First-principles data

Formula; Space group; Functional; Result; measured
In2ZnSe4; I-4; DFT (PBE); "density 5.11 g/cc; energy relative to competing phases -18 meV per atom; E_coh 2.92 eV atom⁻¹"; density = 5.44 g/cm³ (defect chalcopyrite)
BaCo2P2O8; R-3; r2SCAN meta-GGA; "density 4.68 g/cc; E_coh 5.49 eV atom⁻¹"; -
SnNiMg2; F-43m; r2SCAN meta-GGA; "density 5.44 g/cc; energy relative to competing phases 206 meV per atom; E_coh 2.86 eV atom⁻¹; electronic density of states at the Fermi level N(E_F) 0.33 per eV per atom"; -
CoCs3I5; P63; DFT (PBE); "density 3.74 g/cc; energy relative to competing phases 10 meV per atom; E_coh 2.61 eV atom⁻¹"; -